RbGeBr3 [Amm2] by r2SCAN+rVV10 → density 3.97 g/cm³, cohesive energy 3.04 eV/atom
Mg3Co2O6 [C2/m] by r2SCAN → density 4.69 g/cm³, cohesive energy 5.06 eV/atom
MgHfN2 [#166] by r2SCAN → density 8.54 g/cm³, energy above competing phases 13 meV/atom, cohesive energy 6.08 eV/atom
KWO2N [#99] by r2SCAN → density 6.09 g/cm³, energy above competing phases 72 meV/atom, cohesive energy 5.59 eV/atom
Ba2ZrTiO6 [Fm-3m] by PBEsol → density 6.27 g/cm³
NiBe4Ge [F-43m] by r2SCAN → density 4.96 g/cm³, energy above competing phases 230 meV/atom, cohesive energy 3.95 eV/atom, states at Fermi level 0.40 per eV per atom
TiP [P63/mmc] by PBEsol → density 4.27 g/cm³, states at Fermi level 0.77 per eV per atom [experiment: TiP (phase not stated): density 4.08 g/cm³ (hexagonal)]
NdTc4Si2 [#65] by r2SCAN → density 8.36 g/cm³, states at Fermi level 0.818 per eV per atom